Computed values

formula & functional & remark & result \\
\hline
amorphous Hf78La17Mg5 oxide & r2SCAN+rVV10 & a learned potential made the glass & volumetric mass density 8.567 g cm⁻³; E-modulus 132 GPa; mean cation coordination number 6.41; avg. bond length 2.184 Å; energy of formation ΔE$_f$ -3.71 eV/atom \\
non-crystalline Ta$_{0.56}$Al$_{0.3}$Si$_{0.14}$O$_x$ & r2SCAN with HSE06's shift & a learned potential made the glass & calculated optical band gap (Tauc) 4.83 eV; refractive index at 633 nm 1.914 \\
amorphous As43Ge12Se45 & r2SCAN+rVV10 & a learned potential made the glass & volumetric mass density 4.453 g cm⁻³; E-modulus 18.0 GPa; mean coordination number ⟨r⟩ 2.67; avg. bond length 2.436 Å; energy of formation ΔE$_f$ -0.0488 eV/atom \\
non-crystalline Ge–Te (36 at.% Ge and 64 at.% Te) & r2SCAN with HSE06's shift & a learned potential made the glass & refractive index at 1550 nm 4.571 \\
non-crystalline Si$_{0.53}$Ti$_{0.22}$Al$_{0.14}$Zn$_{0.11}$O$_x$ & r2SCAN with HSE06's shift & a learned potential made the glass & calculated optical band gap (Tauc) 4.48 eV; refractive index at 633 nm 1.714 \\
non-crystalline Ge–As–Se (34 at.% Ge, 28 at.% As and 38 at.% Se) & r2SCAN with HSE06's shift & a learned potential made the glass; this method failed a lab check: Tauc gap, between like materials & calculated optical band gap (Tauc) 0.890 eV \\
non-crystalline Si–N–O–H (62 at.% Si, 7 at.% N, 7 at.% O and 24 at.% H, density 2.322 g/cm³) & r2SCAN+rVV10 & a learned potential made the glass & E-modulus 98.6 GPa; avg. bond length 2.162 Å; energy of formation ΔE$_f$ -0.225 eV/atom; pressure (−Tr(σ)/3) 4.3 GPa \\
non-crystalline CH (atomic ratio C:H = 76:24, density 1.823 g/cm³) & r2SCAN+rVV10 & a learned potential made the glass & E-modulus 154 GPa; mean coordination number ⟨r⟩ 3.14; avg. bond length 1.438 Å; energy of formation ΔE$_f$ 0.314 eV/atom; pressure (−Tr(σ)/3) -0.15 GPa \\